Calculated properties

- Sc$_2$Zr$_2$BiAs [I4mm], neutral zirconium on the scandium site (Zr$_\text{Sc}$) (9-fold site), pure-element reservoirs, 30-atom supercell: PET-MAD-S 1.6 (machine-learned potential) defect formation energy 0.26 eV
- BaCa$_2$Br$_6$ [P$\bar{3}$1m], neutral barium on the calcium site (Ba$_\text{Ca}$), pure-element reservoirs, 27-atom supercell: HSE06 defect formation energy -0.23 eV